Simulation summary

When Co28Al (space group No. 217) is calculated with r2SCAN meta-GGA, the average atomic basin volume of cobalt from Bader analysis is 11.1 Å3 and the average atomic basin volume of aluminum from Bader analysis is 6.2 Å3.

We ran r2SCAN meta-GGA on BaPt2Cu (space group No. 166) and found that its average atomic basin volume of barium from Bader analysis is 28.4 Å3, its average atomic basin volume of platinum from Bader analysis is 24.7 Å3 and its average atomic basin volume of copper from Bader analysis is 16.6 Å3.

We ran r2SCAN meta-GGA on Nd2MgNi2 (space group No. 127) and found that its average atomic basin volume of neodymium from Bader analysis is 22.3 Å3, its average atomic basin volume of magnesium from Bader analysis is 13.9 Å3 and its average atomic basin volume of nickel from Bader analysis is 24.9 Å3.

When C6H4Ag2N8 (space group No. 33) is calculated with r2SCAN+rVV10, the average atomic basin volume of silver from Bader analysis is 20.6 Å3, the average atomic basin volume of carbon from Bader analysis is 9.2 Å3, the average atomic basin volume of nitrogen from Bader analysis is 12.5 Å3 and the average atomic basin volume of hydrogen from Bader analysis is 5.8 Å3.

When Rh3CuIn2 (space group No. 123) is calculated with r2SCAN meta-GGA, the average atomic basin volume of rhodium from Bader analysis is 17.0 Å3, the average atomic basin volume of copper from Bader analysis is 11.2 Å3 and the average atomic basin volume of indium from Bader analysis is 14.4 Å3.

When Ca6Zn5Ge (space group No. 65) is calculated with r2SCAN meta-GGA, the average atomic basin volume of calcium from Bader analysis is 15.2 Å3, the average atomic basin volume of zinc from Bader analysis is 32.1 Å3 and the average atomic basin volume of germanium from Bader analysis is 38.5 Å3.

When CaLaY2 (space group No. 166) is calculated with r2SCAN meta-GGA, the average atomic basin volume of calcium from Bader analysis is 21.6 Å3, the average atomic basin volume of lanthanum from Bader analysis is 38.6 Å3 and the average atomic basin volume of yttrium from Bader analysis is 42.3 Å3.

We ran r2SCAN meta-GGA on Ba3YHf2O9 (space group No. 164) and found that its average atomic basin volume of barium from Bader analysis is 23.4 Å3, its average atomic basin volume of yttrium from Bader analysis is 11.7 Å3, its average atomic basin volume of hafnium from Bader analysis is 9.8 Å3 and its average atomic basin volume of oxygen from Bader analysis is 14.5 Å3.